| formula | space group | system | method | remark | result |
|---|---|---|---|---|---|
| orthorhombic In4Au3AgNb4 | Imm2, No. 44 | - | PBEsol | - | volume 18.4 Å³ per atom |
| AlPt8 | - | (100) film, ~8 Å thick ({110} of the parent cubic lattice), outermost Pt replaced by Cu | HSE06 | - | work function 4.38 eV |
| Ca4AgPd3Zn2 | C2 | - | optB88-vdW | doubtful: it includes the strain energy of another functional's geometry | energy of mixing from Ca2Pd2Zn and Ca2Ag2Zn in the Immm structure 2.75 meV/atom |
| Cs8S2TeSe | C2/m | - | PBEsol | doubtful: it relaxed to a cell whose proportions differ from the given one's by over 8% | volume 47.4 Å³ per atom |
| monoclinic ZnCa2NAs (100) | P2_1/m, No. 11 | 6.3 Å thick film | r2SCAN | - | electron affinity 1.73 eV |
| IrCuAl2 | Cmme | (110) surface, 6.4 Å film | r2SCAN | - | work function 4.83 eV |
| Ba2YTaO6 | I4/m | (100) surface, 5.9 Å film | r²SCAN+D3(BJ)-ATM | - | ionization potential 5.03 eV |
| Ir2MnTe6 | C2/m | - | HSE06 | doubtful: it includes the strain energy of another functional's geometry | energy of formation -0.37 eV per atom |